[LDA against the same mixture] hafnium palladium hydride Hf₂PdH₂ [I4/mmm], compare: mixture: energy in LDA above the mixture of its competing phases = 19 meV per atom
[LDA against the same mixture] YbMgC₂O₆ [R3̄], compare: mixture: energy in LDA above the mixture of its competing phases = -17 meV per atom
[LDA against the same mixture] MoNbSeS₂ [P2₁/m], compare: mixture: energy in LDA above the mixture of its competing phases = 33 meV per atom
[LDA against the same mixture] potassium selenide K₂Se₅ [Cmcm], compare: mixture: energy in LDA above the mixture of its competing phases = -23 meV per atom
[LDA against the same mixture] KBrO₃ [R3m], compare: mixture: energy in LDA above the mixture of its competing phases = -3 meV per atom
[LDA against the same mixture] Pd₉SrAs₂P₃ [P6₃/mmc], compare: mixture: energy in LDA above the mixture of its competing phases = 32 meV per atom
[LDA against the same mixture] actinium nickel antimonide AcNiSb [P6₃/mmc], compare: mixture: energy in LDA above the mixture of its competing phases = -18 meV per atom
[LDA against the same mixture] intermetallic YNi₂RhPt₂ [Cmmm], compare: mixture: energy in LDA above the mixture of its competing phases = 17 meV per atom
[LDA against the same mixture] LiSn3 [F-43m], compare: mixture: energy in LDA above the mixture of its competing phases = 68 meV per atom
[LDA against the same mixture] YGeI [P-3m1], compare: mixture: energy in LDA above the mixture of its competing phases = 29 meV per atom
[LDA against the same mixture] intermetallic NiCu₅Al₆ [P3̄m1], compare: mixture: energy in LDA above the mixture of its competing phases = 61 meV per atom
[LDA against the same mixture] sodium tantalum telluride Na₃TaTe₄ [I4̄3m], compare: mixture: energy in LDA above the mixture of its competing phases = 117 meV per atom